First-principles data

## wurtzite Al0.75Sc0.25N with 2.08% of the anions replaced by As, stress-free, one quasi-random Al36Sc12N47As cell
DFT-PBEsol results
longitudinal sound velocity v33^D: 8.95 km s⁻¹

## α-quartz SiO2(0001) slab with a geminal hydroxyl coverage of 9.7 OH/nm², ordered monolayer of the silanetriol C12H12O3Si (O-H* + R-Si(OH)3 → O-Si(OH)2R* + H2O, R = biphenyl-4-yl), 3.25 molecules per nm², 2 per cell
r²SCAN+rVV10 on rev-vdW-DF2 geometries results
remark: not checked against measurements; the silanes aren't cross-linked
SAM formation energy per molecule vs the unfunctionalized surface and gas-phase precursor (negative if exothermic): -1.11 eV

## ZrO2 in the monoclinic P21/c phase, Nb substituting on 6.25% of cation sites and N on 3.12% of anion sites, stress-free, one quasi-random Zr30Nb2O62N2 cell
DFT (LDA) results
mean static relative permittivity at constant strain: 20.4
minimum principal value of the static relative permittivity tensor at fixed strain: 16.3
middle eigenvalue of the static dielectric tensor at fixed strain: 21.7
ε_max^S (static, largest principal value): 23.1

## Al-terminated θ-CuAl2(110) / one sheet of h-BN / Al-terminated θ-CuAl2(110) junction, listed from the bottom up, matched at 1:4:1 surface cells, strained by up to 2.2%, each crystal's close-packed rows turned from the last one's by 28° then 28°, taking the sheet's zigzag rows
r²SCAN+rVV10 results
remark: an idealized interface
interlayer spacing (between the h-BN and the upper CuAl2): 3.10 Å
shortest B-Al distance (between the h-BN and the upper CuAl2): 3.41 Å
shortest B-Cu distance (between the h-BN and the upper CuAl2): 3.80 Å
shortest N-Al distance (between the h-BN and the upper CuAl2): 3.04 Å
shortest N-Cu distance (between the h-BN and the upper CuAl2): 3.55 Å

## BN in F-43m, no. 216, twin lamella three spacings thick on (111), both faces together
PBEsol on r²SCAN geometries results
remark: not checked against measurements
fault energy per unit area: 155 mJ/m²

## reaction acac* + HI* → Hacac* + I* on Ru(0001), Hacac: acetylacetone (enol), acac: acetylacetonate
harmonic transition-state theory on RPBE//rev-vdW-DF2 results
remark: a lower minimum lies just before the saddle
common logarithm of the rate constant of the forward reaction in s⁻¹ per site, at 200 °C and unit coverages: 10.6
common logarithm of the rate constant of the forward reaction in s⁻¹ per site, at 300 °C and unit coverages: 10.8
common logarithm of the rate constant of the forward reaction in s⁻¹ per site, at 400 °C and unit coverages: 10.9

## amorphous InGaZnO_x (In/Ga/Zn molar ratio 1/3/6), O atom (bonded to 1 In and 2 Zn; to 1 In and 3 Zn without the defect; 3.48 Å from the defect) at an O vacancy holding two H (charge +2; as one H on metal and a hydroxyl; the missing O was bonded to 1 In, 1 Ga and 2 Zn; nearest metals Ga at 1.9 Å, Zn at 2.0 Å, Zn at 2.2 Å, In at 3.1 Å and Ga at 3.5 Å)
LAK on r²SCAN geometries results
remark: such values missed their lab check; a learned potential made the glass; the sign means little, as η is near 1
¹⁷O quadrupole coupling C_Q (eQV_zz/h): -4.48 MHz

## hydrogenation of the surface acac ligand to Hacac* by N2H4*, leaving NH2NH*, on Ir(111), Hacac: acetylacetone (enol), acac: acetylacetonate
harmonic transition-state theory on r²SCAN+rVV10//rev-vdW-DF2 results
remark: the same calculation in rev-vdW-DF2 missed its lab check on barriers
common logarithm of the rate constant of the forward reaction in s⁻¹ per site, at 200 °C and unit coverages: 11.8
common logarithm of the rate constant of the forward reaction in s⁻¹ per site, at 300 °C and unit coverages: 11.9
common logarithm of the rate constant of the forward reaction in s⁻¹ per site, at 400 °C and unit coverages: 12.0
log10 of the site-normalized backward rate constant in s⁻¹ at unit coverages, 300 °C: 10.0

## gaseous IrCp(CO)(NH3), name: ammine(carbonyl)(cyclopentadienyl)iridium
r²SCAN-D4//ωB97X-D3(BJ) results
remark: not checked against measurements
VIE: 6.13 eV
ionization energy (adiabatic): 6.04 eV
EA_ad (anion is a loosely bound fragment complex): 0.52 eV
VDE of the anion (dissociated into weakly bound fragments): 1.94 eV

## low-density amorphous InGaZnO4 (5.24 g/cm³), Zn atom (neighbours O at 1.84, 1.91 and 1.99 Å; nearest metal Ga at 2.73 Å; 2.75 Å from the defect) at an O vacancy (charge +2; the missing O was bonded to 2 Ga and 1 Zn; nearest metals Zn at 2.8 Å, Ga at 3.0 Å, Ga at 3.1 Å, Ga at 3.1 Å and Zn at 3.1 Å)
HSE06 on r²SCAN geometries results
remark: such values missed their lab check; a learned potential made the glass; includes a lasting rearrangement of the glass
nuclear quadrupole coupling constant C_Q of ⁶⁷Zn: 48.3 MHz
EFG asymmetry parameter η: 0.77

## one Sb atom on free-standing pristine monolayer 1T-PtSe2
RPBE on r²SCAN+rVV10 geometries results
remark: not checked against measurements; a trap on the path costs more to leave
activation energy for penetration of the sheet from the site where it lands: 1.88 eV

## a 4-atom Sb cluster on a free monolayer of MoS2, with one top S in 16 missing, lowest form found, unreacted with the surface
r²SCAN+rVV10 results
remark: this method missed its lab check
binding energy per atom relative to free atoms (positive = bound): 2.60 eV